Computed values

We ran r2SCAN+rVV10 on rescaled rev-vdW-DF2 geometries on In-doped stepped Rh(211) (one dopant atom on the Rh site 4.5 Å below the surface) (remark: the same calculation in rev-vdW-DF2 missed its lab check on pure metals; the slab may have a lower magnetic state) and found that its In-on-Rh defect formation energy E_f (chemical potentials: gas-phase InH3 − 3/2 H2 for In, elemental solid for Rh) is -2.28 eV.

We ran BEEF-vdW on rescaled rev-vdW-DF2 geometries on S in place of one Si atom 0.5 Å below the Si-terminated tetragonal MoSi2(112) surface (remark: the same calculation in rev-vdW-DF2 missed its lab check on pure metals; metastable, as a structure with a displaced host atom lies lower) and found that its S_Si defect formation energy with chemical potentials from gas-phase H2S minus H2 for S and the elemental solid for Si is -0.34 eV and its ΔE_seg (this site minus the equivalent site at 4.4 Å depth) is -1.45 eV.

When Ti in place of one Ni atom in the top plane of the ferromagnetic Ni(100) surface is calculated with rev-vdW-DF2 (remark: this method missed its lab check on pure metals), the substitution energy ΔE_sub (Ti source: solid Ti, Ni sink: bulk ferromagnetic Ni) is -1.56 eV and the ΔE_seg (this site minus the equivalent site at 5.2 Å depth) is 0.02 eV.

We ran BEEF-vdW on rescaled rev-vdW-DF2 geometries on Pt in place of one Mo atom 4.1 Å below the Si-terminated Mo3Si(110) surface (remark: the same calculation in rev-vdW-DF2 missed its lab check on pure metals) and found that its substitutional energy of Pt at the Mo site (μ_Pt and μ_Mo from the pure solids) is 1.14 eV.

When Ni in place of one Si atom in the top plane of the Si-terminated PtSi(011) surface (axes b < a < c, Ni relaxes off the site) is calculated with BEEF-vdW on rescaled rev-vdW-DF2 geometries (remark: the same calculation in rev-vdW-DF2 missed its lab check on pure metals), the substitutional defect formation energy E_f (μ_Ni from ferromagnetic bulk Ni, μ_Si from bulk Si) is 0.38 eV and the ΔE_seg (this site minus the equivalent site at 5.1 Å depth) is -0.43 eV.

We ran rev-vdW-DF2 on Ga in place of one Ni atom in the top plane of the Ni-terminated δ-Ni2Si(100) surface (axes b < a < c) (remark: this method missed its lab check on pure metals; the clean slab may be magnetic) and found that its E_sub (Ga from GaH3(g) − 3/2 H2(g), Ni to FM bulk Ni) is -1.75 eV.

We ran r2SCAN+rVV10 on rescaled rev-vdW-DF2 geometries on In incorporated at one Si lattice site in the uppermost plane of the Si-terminated (111) facet of C54 TiSi2 (indices refer to a cell with a < b < c) (remark: the same calculation in rev-vdW-DF2 missed its lab check on pure metals; the clean surface is partly reconstructed) and found that its In-on-Si defect formation energy E_f (chemical potentials: gas-phase InH3 − 3/2 H2 for In, elemental solid for Si) is -1.97 eV and its ΔE_seg (this site minus the equivalent site at 4.4 Å depth) is -1.54 eV.

We ran RPBE on rescaled rev-vdW-DF2 geometries on the P_Co defect 1.9 Å beneath the Co/Si-terminated (110) surface of CoSi2 (remark: the same calculation in rev-vdW-DF2 missed its lab check on pure metals) and found that its E_sub (P from PH3(g) − 3/2 H2(g), Co to FM bulk Co) is 1.61 eV and its ΔE_seg (this site minus the equivalent site at 3.8 Å depth) is -0.12 eV.

When substitutional Ag on one Si site 4.2 Å below the Si-terminated TaSi2(10-12) surface is calculated with rev-vdW-DF2 (remark: this method missed its lab check on pure metals), the substitutional energy of Ag at the Si site (μ_Ag and μ_Si from the pure solids) is 2.27 eV.

We ran PBEsol on r2SCAN geometries on Ti-site Ir in amorphous Ti38B25N37 (averaged over sites) (remark: not checked against measurements; a learned potential made the glass) and found that its substitution energy relative to bulk Ir and bulk Ti is 3.13 eV.

We ran BEEF-vdW on rescaled rev-vdW-DF2 geometries on substitutional Cl at the Ir site 3.5 Å below the Si-terminated IrSi(011) surface (unit cell with b < a < c, Cl leaves the site during geometry optimization) (remark: the same calculation in rev-vdW-DF2 missed its lab check on pure metals; a whole plane shifted sideways, so it may depend on the slab's size) and found that its energy to replace one iridium atom with chlorine, referred to gaseous HCl less half a molecule of H2 and to solid iridium is 3.94 eV.

When substitutional In at a site 4.6 Å below the W(100) surface is calculated with RPBE on rescaled rev-vdW-DF2 geometries (remark: the same calculation in rev-vdW-DF2 missed its lab check on pure metals), the In-on-W defect formation energy E_f (chemical potentials: gas-phase InH3 − 3/2 H2 for In, elemental solid for W) is 0.67 eV.

We ran r2SCAN+rVV10 on rescaled rev-vdW-DF2 geometries on substitutional In at the Si site 1.4 Å below the Si-terminated (011) surface of MnP-type RhSi (unit cell with b < a < c, In leaves the site during geometry optimization) (remark: the same calculation in rev-vdW-DF2 missed its lab check on pure metals) and found that its In-on-Si defect formation energy E_f (chemical potentials: gas-phase InH3 − 3/2 H2 for In, elemental solid for Si) is -0.34 eV and its ΔE_seg (this site minus the equivalent site at 4.2 Å depth) is -0.40 eV.

We ran RPBE on rescaled rev-vdW-DF2 geometries on substitutional I at a site 2.1 Å below the Cu(111) surface (remark: the same calculation in rev-vdW-DF2 missed its lab check on pure metals; metastable, as a structure with a displaced host atom lies over 1 eV lower) and found that its energy to replace one copper atom with iodine, referred to gaseous HI less half a molecule of H2 and to solid copper is 2.71 eV and its ΔE_seg (this site minus the equivalent site at 4.1 Å depth) is -0.15 eV.

We ran rev-vdW-DF2 on Pt in place of one Ru atom 2.1 Å below the Al/Ru-terminated RuAl(110) surface (remark: this method missed its lab check on pure metals) and found that its substitutional energy of Pt at the Ru site (μ_Pt and μ_Ru from the pure solids) is -1.29 eV and its ΔE_seg (this site minus the equivalent site at 4.2 Å depth) is 0.04 eV.

We ran r2SCAN+rVV10 on rescaled rev-vdW-DF2 geometries on Mn-substituted Ir(100) (one host atom replaced in the top layer) (remark: the same calculation in rev-vdW-DF2 missed its lab check on pure metals; the real surface reconstructs, unlike this one) and found that its ΔE_subst with atomic Mn(g) as source and Ir(s) as sink is -4.64 eV and its ΔE_seg (this site minus the equivalent site at 3.8 Å depth) is -0.40 eV.

When substitutional I at a site 2.1 Å below the Ru(0001) surface is calculated with r2SCAN+rVV10 on rescaled rev-vdW-DF2 geometries (remark: the same calculation in rev-vdW-DF2 missed its lab check on pure metals), the energy to replace one ruthenium atom with iodine, referred to gaseous HI less half a molecule of H2 and to solid ruthenium is 3.91 eV and the ΔE_seg (this site minus the equivalent site at 4.2 Å depth) is 0.03 eV.

When In in place of one Al atom 4.3 Å below the Al/Rh-terminated RhAl(110) surface is calculated with BEEF-vdW on rescaled rev-vdW-DF2 geometries (remark: the same calculation in rev-vdW-DF2 missed its lab check on pure metals), the In-on-Al defect formation energy E_f (chemical potentials: gas-phase InH3 − 3/2 H2 for In, elemental solid for Al) is -0.01 eV.

When substitutional Ag at a site 4.6 Å below the Pt(111) surface is calculated with r2SCAN+rVV10 on rescaled rev-vdW-DF2 geometries (remark: the same calculation in rev-vdW-DF2 missed its lab check on pure metals), the substitutional energy of Ag at the Pt site (μ_Ag and μ_Pt from the pure solids) is 0.04 eV.

When a single P_Si defect in the first atomic layer of Ni/Si-terminated NiSi(111) (cell edges b₀ < a₀ < c₀) is calculated with BEEF-vdW on rescaled rev-vdW-DF2 geometries (remark: the same calculation in rev-vdW-DF2 missed its lab check on pure metals), the P-on-Si defect formation energy E_f (chemical potentials: gas-phase PH3 − 3/2 H2 for P, elemental solid for Si) is -0.67 eV and the ΔE_seg (this site minus the equivalent site at 4.9 Å depth) is -0.68 eV.

We ran r2SCAN+rVV10 on rescaled rev-vdW-DF2 geometries on Sn in place of one Ru atom 0.2 Å below the Ru/Si-terminated CsCl-type RuSi(110) surface (Sn relaxes off the site) (remark: the same calculation in rev-vdW-DF2 missed its lab check on pure metals) and found that its substitution energy E_sub (Sn from solid α-Sn, Ru to solid Ru) is 1.52 eV and its ΔE_seg (this site minus the equivalent site at 4.2 Å depth) is -3.89 eV.

We ran BEEF-vdW on rescaled rev-vdW-DF2 geometries on Ru in place of one Pd atom 3.9 Å below the Pd(100) surface (remark: the same calculation in rev-vdW-DF2 missed its lab check on pure metals) and found that its substitutional energy of Ru at the Pd site (μ_Ru and μ_Pd from the pure solids) is 0.53 eV.

We ran r2SCAN+rVV10 on rescaled rev-vdW-DF2 geometries on Si in place of one Ti atom 0.2 Å below the Si/Ti-terminated Ti5Si3(0001) surface (remark: the same calculation in rev-vdW-DF2 missed its lab check on pure metals; the slab may have a lower magnetic state; a whole plane shifted sideways, so it may depend on the slab's size) and found that its substitutional energy of Si at the Ti site (μ_Si and μ_Ti from the pure solids) is 0.54 eV and its ΔE_seg (this site minus the equivalent site at 5.1 Å depth) is -1.96 eV.

We ran RPBE on rescaled rev-vdW-DF2 geometries on substitutional Sn at a site 4.6 Å below the Mo(100) surface (remark: the same calculation in rev-vdW-DF2 missed its lab check on pure metals) and found that its substitution energy E_sub (Sn from solid α-Sn, Mo to solid Mo) is 1.15 eV.